The (010) surface of Ge2STe [Cm] (6.0 Å film) was studied in DFT (PBE), where its mean distance to the nearest neighbour equals 2.508 Å, its distance between the film's outermost nuclei equals 4.191 Å and its shortest distance between two atoms equals 2.226 Å.